First-principles data

A defect pair of Sr on the Hf site and Li at an interstitial site in m-hafnium(IV) oxide (net spin moment: 1 μB for charge 0, 0 μB for charge -1, metastable defect configuration for charge -1) was studied in DD-r2SCAN (remark: one charge is never the lowest (negative U); from an extrapolated curve; such values missed their lab check), where its energy released on relaxing charge state 0 from the equilibrium geometry of charge state -1 to its own equals 1.42 eV and its Huang-Rhys parameter for charge state 0, from the relaxed geometry of charge state -1 equals 53.
The reaction O-InMe2* + MeNH2 → O-InMe(NHMe)* + CH4 (co-reactant's ligand exchange; following O-H* + InMe3 → O-InMe2* + CH4; the grafted In is bonded to one O and one OH of the surface) on (101) face of α-cristobalite (SiO2) bearing 4.9 single silanols (≡Si–OH) per square nanometre (1.63 nm² supercell) was studied in HSE06-D3(BJ)//r2SCAN+rVV10 (remark: r2SCAN+rVV10 missed its lab check on barriers), where its intrinsic activation energy (adsorbed state to transition state) equals 1.29 eV and its TS energy relative to isolated reactants equals 0.22 eV.